compound	symmetry	theory	shear modulus (Hill average) [GPa]	Young's modulus (Hill average) [GPa]	highest zone-centre vibration of the computed cell [cm⁻¹]	Poisson's ratio (Hill average)	longitudinal speed of sound in a polycrystal [km/s]	transverse speed of sound in a polycrystal [km/s]
monoclinic Ta2YLaO8	C2	MACE-MPA-0 (machine-learned potential)	61.22	160.0	773.9	0.307	5.434	2.868